DFT results

| compound | space group | system | functional | remark | result |
|---|---|---|---|---|---|
| ZrCrN2 | P-6 | - | PET-OMat-S (machine-learned potential) | - | lowest optical phonon at the zone centre (negative if imaginary) 159.6 cm⁻¹ |
| Hf3Pt2PdAl3 intermetallic | P-62m | - | HSE | without LO-TO splitting | top optical phonon 322 cm⁻¹ |
| VRh intermetallic | Pmma | - | r²SCAN+SOC | - | density of states within about 0.4 eV of the Fermi level 1.077 states/eV per atom |
| karrooite (magnesium dititanate) | Cmcm | - | r²SCAN | doubtful | mean electron mass 1.89 electron masses |
| RuNi6Cu | P4/mmm | - | OFR2 | - | net moment 0.4 μB per atom |
| Hf6CuGa2 intermetallic | P-62m | - | PET-OMat-S (machine-learned potential) | - | elastic constant C44 73.01 GPa; Poisson's ratio (Hill average) 0.354; longitudinal speed of sound in a polycrystal 3.743 km/s; transverse speed of sound in a polycrystal 1.779 km/s; elastic Debye temperature 221.0 K |
| Al4ZrGeS10 | Amm2 | +0.5% (100) biaxial strain | GGA-PBEsol | - | hole mass (harmonic mean over directions) 0.512 m_e; energy relative to the unstrained cell 0.346 meV/atom; mean in-plane stress, positive in tension 0.636 GPa |
| C9Fe3O9Te2 | P-1 | at 1 gigapascals | rVV10 | doubtful | hole mass (harmonic mean over directions) 5.013 m_e |
| MgHgZn2Te4 | Amm2 | - | MN12-SX | - | theoretical smallest direct gap 1.335 eV |
| GaMnRh2 intermetallic | P4/mmm | - | WC | doubtful: it includes the strain energy of another functional's geometry | energy of formation -0.5 eV per atom |
| Ta5C3As2 | R-3m | - | r²SCAN+SOC | - | theoretical band gap 0.0 eV |
| SrCuSeF | P4/nmm | -1.5% (001) biaxial strain | MS2 | - | onset of strong absorption (10 per μm) 2.930 eV; reflectance at 589 nm 21.62 %; refractive index at 589 nm 2.731; extinction coefficient at 589 nm 0.131; refractive index at 193 nm 2.847; extinction coefficient at 193 nm 1.587 |
| Au3Li7 intermetallic | C2/m | - | r²SCAN | - | mean distance from the Li site to its 12 nearest neighbours 2.800 Å |
| Cd2CuC10N4O8H14Cl4 | P-1 | - | HSE | - | lattice constant a 6.745 Å; lattice constant b 8.268 Å; lattice constant c 10.57 Å; density 2.208 g/cm³; mean distance to the nearest neighbour 1.314 Å |
| calcium tungsten indium oxide Ca2WInO6 | Fm-3m | at 4 gigapascals | DFT-LDA | doubtful: the average over energy may be far from the value at the Fermi level itself, and can even change the other way | density of states within about 0.2 eV of the Fermi level 0.701 states/eV per atom |
| magnesium zinc mercury selenide MgZn2HgSe4 | I-4 | - | PBEsol+U | - | theoretical band gap 0.9 eV |